Computed values

According to r2SCAN+rVV10, the band of the torsion of OH bonded to Si (one mode per cell) at the reacting site after the step Hf-O-H* + SiMe3(NMe2) → Hf-O-SiMe3* + HNMe2 (earlier: HfCl4 binds at O-H and loses Cl as HCl, then H2O replaces the grafted group's Cl with OH, releasing HCl (three times)) on (101) surface of α-cristobalite SiO2 with 4.9 Q³ silanols/nm² (computational cell 1.6 nm² in area) (remark: the product may have lower forms) has a weight of the assigned motion in the band of 62 %.